DFT (r2SCAN) run on amorphous ternary oxide containing gallium and zinc in a mole ratio of 1 to 1, Ga atom (bonded to 4 O at 1.82 to 1.87 Å), quenched sample no. 4, free of defects (remark: such values missed their lab check; a learned potential made the glass) finished: ⁷¹Ga quadrupole coupling constant (C_Q) = -13.5 MHz, electric field gradient asymmetry parameter = 0.26
LAK on r2SCAN geometries run on amorphous In-Ga-Zn oxide (In:Ga:Zn = 1:4:1), Ga atom (bonded to 4 O; 2.98 Å from the defect) at interstitial H (charge -1; as H on metal; nearest metals In at 1.9 Å, In at 2.1 Å, Ga at 2.8 Å, In at 3.0 Å and Ga at 3.0 Å) (remark: such values missed their lab check; a learned potential made the glass; usually not the lowest form at this charge) finished: ⁷¹Ga quadrupole coupling constant (C_Q) = 14.2 MHz
DFT (r2SCAN) run on amorphous Ga-Zn oxide (Ga:Zn = 5:1), Ga atom (with a share of the trapped electrons; neighbours O at 1.88, 1.91 and 1.96 Å; nearest metal Zn at 2.36 Å; 3.47 Å from the defect) at interstitial H (charge -1; as a hydroxyl; nearest metals Zn at 2.2 Å, Ga at 2.6 Å, Ga at 2.7 Å, Ga at 2.8 Å and Ga at 2.9 Å) (remark: such values missed their lab check; a learned potential made the glass; metals trap two of the electrons; includes a lasting rearrangement of the glass) finished: ⁷¹Ga quadrupole coupling constant (C_Q) = -29.6 MHz, electric field gradient asymmetry parameter = 0.26
DFT (r2SCAN) run on amorphous ternary oxide containing gallium and zinc in a mole ratio of 2 to 1, Ga atom (bonded to 4 O; 3.66 Å from the defect) at an O vacancy (charge 0; the missing O was bonded to 2 Ga and 1 Zn; nearest metals Ga at 1.4 Å, Ga at 1.5 Å, Zn at 2.1 Å, Zn at 3.1 Å and Ga at 3.1 Å) (remark: such values missed their lab check; a learned potential made the glass) finished: ⁷¹Ga quadrupole coupling constant (C_Q) = -13.0 MHz, electric field gradient asymmetry parameter = 0.80
HSE06 on r2SCAN geometries run on a-In–Ga–Zn–O with cation ratio In:Ga:Zn = 1:3:2, Ga atom (bonded to 4 O; 3.47 Å from the defect) at interstitial H (charge +1; as a hydroxyl; nearest metals Zn at 2.5 Å, Zn at 2.5 Å, In at 2.6 Å, In at 2.7 Å and In at 2.8 Å) (remark: such values missed their lab check; a learned potential made the glass) finished: ⁷¹Ga quadrupole coupling constant (C_Q) = 11.5 MHz
LAK on r2SCAN geometries run on amorphous ternary oxide containing indium and gallium in a mole ratio of 1 to 2, Ga atom (bonded to 5 O; 3.64 Å from the defect) at interstitial H (charge -1; as H on metal; nearest metals Ga at 1.6 Å, In at 2.5 Å, Ga at 2.7 Å, Ga at 2.8 Å and In at 3.5 Å) (remark: such values missed their lab check; a learned potential made the glass; usually not the lowest form at this charge; includes a lasting rearrangement of the glass) finished: ⁷¹Ga quadrupole coupling constant (C_Q) = -24.8 MHz
HSE06 on r2SCAN geometries run on amorphous-phase Ga2O3, Ga atom (bonded to 5 O; 3.71 Å from the defect) at an O vacancy holding one H (charge -1; as H on metal; the missing O was bonded to 3 Ga; nearest metals Ga at 1.7 Å, Ga at 1.7 Å, Ga at 2.0 Å, Ga at 3.3 Å and Ga at 3.3 Å) (remark: such values missed their lab check; a learned potential made the glass; metals trap two of the electrons) finished: ⁷¹Ga quadrupole coupling constant (C_Q) = 20.3 MHz
HSE06 on r2SCAN geometries run on amorphous ternary oxide containing gallium and zinc in a mole ratio of 1 to 2, Ga atom (bonded to 4 O at 1.83 to 1.87 Å) (the 2nd highest in coupling of 3 such), quenched sample no. 5, free of defects (remark: such values missed their lab check; a learned potential made the glass) finished: ⁷¹Ga quadrupole coupling constant (C_Q) = 12.1 MHz
LAK on r2SCAN geometries run on a-In–Ga–Zn–O with cation ratio In:Ga:Zn = 3:2:1, Ga atom (bonded to 4 O; to 5 O without the defect; 2.36 Å from the defect) at an O vacancy holding two H (charge +2; as one H on metal and a hydroxyl; the missing O was bonded to 3 In and 1 Ga; nearest metals In at 2.1 Å, In at 2.2 Å, Ga at 2.4 Å, In at 2.4 Å and Ga at 3.7 Å) (remark: such values missed their lab check; a learned potential made the glass) finished: ⁷¹Ga quadrupole coupling constant (C_Q) = 17.7 MHz
HSE06 on r2SCAN geometries run on a-In–Ga–Zn–O with cation ratio In:Ga:Zn = 2:3:1, Ga atom (bonded to 4 O; 3.77 Å from the defect) at interstitial H (charge -1; as H on metal; nearest metals Ga at 1.7 Å, In at 2.2 Å, Ga at 2.8 Å, Zn at 2.9 Å and In at 3.0 Å) (remark: such values missed their lab check; a learned potential made the glass; usually not the lowest form at this charge; includes a lasting rearrangement of the glass) finished: ⁷¹Ga quadrupole coupling constant (C_Q) = 18.2 MHz
LAK on r2SCAN geometries run on amorphous ternary oxide containing indium and gallium in a mole ratio of 1 to 5, Ga atom (with a share of the trapped electrons; neighbours O at 1.91, 1.94, 2.09 and 2.25 Å; nearest metal Ga at 2.65 Å; 1.48 Å from the defect) at an O vacancy (charge 0; the missing O was bonded to 3 Ga; nearest metals Ga at 1.5 Å, Ga at 1.6 Å, Ga at 2.1 Å, Ga at 3.3 Å and Ga at 3.4 Å) (remark: such values missed their lab check; a learned potential made the glass; the sign means little, as η is near 1) finished: ⁷¹Ga quadrupole coupling constant (C_Q) = -15.5 MHz, electric field gradient asymmetry parameter = 0.88
LAK on r2SCAN geometries run on amorphous In-Ga-Zn oxide (In:Ga:Zn = 4:1:1), Ga atom (bonded to 4 O; 3.43 Å from the defect) at interstitial H (charge -1; as a hydroxyl; nearest metals Zn at 2.4 Å, In at 2.5 Å, Zn at 2.7 Å, In at 2.8 Å and In at 3.0 Å) (remark: such values missed their lab check; a learned potential made the glass; it may ionize in a larger cell; metals trap two of the electrons, and in HSE06 such forms are almost never as stable as charge +1) finished: ⁷¹Ga quadrupole coupling constant (C_Q) = 11.0 MHz
HSE06 on r2SCAN geometries run on amorphous InGaZnO4 of low density (5.24 g/cm³), Ga atom (bonded to 4 O; 3.77 Å from the defect) at an O vacancy with one H 2.1 Å away (charge -1; as H on metal; the missing O was bonded to 2 Ga and 1 Zn; the metals nearest to the vacant site are Ga at 1.4 Å, Ga at 1.4 Å, Zn at 1.9 Å, Ga at 3.8 Å and In at 3.8 Å) (remark: such values missed their lab check; a learned potential made the glass; metals trap two of the electrons, and in HSE06 such forms are almost never as stable as charge +1) finished: ⁷¹Ga quadrupole coupling constant (C_Q) = -15.8 MHz
HSE06 on r2SCAN geometries run on amorphous In-Ga oxide (In:Ga = 1:1), Ga atom (bonded to 4 O; 3.89 Å from the defect) at an O vacancy holding one H (charge +1; as H on metal; the missing O was bonded to 3 In and 1 Ga; nearest metals Ga at 1.9 Å, In at 2.3 Å, In at 2.6 Å, In at 2.7 Å and Ga at 3.6 Å) (remark: such values missed their lab check; a learned potential made the glass) finished: ⁷¹Ga quadrupole coupling constant (C_Q) = 20.6 MHz
LAK on r2SCAN geometries run on amorphous In-Ga-Zn oxide (In:Ga:Zn = 1:3:6), Ga atom (bonded to 5 O; 3.45 Å from the defect) at interstitial H (charge +1; as a hydroxyl; nearest metals Zn at 2.5 Å, Ga at 2.7 Å, In at 2.8 Å, Zn at 3.0 Å and Zn at 3.1 Å) (remark: such values missed their lab check; a learned potential made the glass) finished: ⁷¹Ga quadrupole coupling constant (C_Q) = -7.7 MHz
LAK on r2SCAN geometries run on a-In–Ga–Zn–O with cation ratio In:Ga:Zn = 1:1:4, Ga atom (bonded to 4 O; 3.32 Å from the defect) at an O vacancy (charge 0; the missing O was bonded to 1 In, 1 Ga and 2 Zn; nearest metals Ga at 1.6 Å, Zn at 1.7 Å, In at 2.1 Å, Zn at 2.6 Å and Ga at 3.3 Å) (remark: such values missed their lab check; a learned potential made the glass) finished: ⁷¹Ga quadrupole coupling constant (C_Q) = -12.0 MHz